Computed values

Formula; Space group; Case; Theory; Combined contribution of all aluminum atoms to the net spin magnetisation [electrons]; Combined contribution of all germanium atoms to the net spin magnetisation [electrons]; Combined contribution of all hydrogen atoms to the net spin magnetisation [electrons]; Combined contribution of all oxygen atoms to the net spin magnetisation [electrons]
alpha-Al₂O₃; R-3c, No. 167; germanium incorporated on the aluminum sublattice next to the hydrogen interstitial, defect charge -1, electron spin 1/2, point symmetry ~C3; r2SCAN on HSE06 geometries; 0.01; 0.47; 0.06; 0.46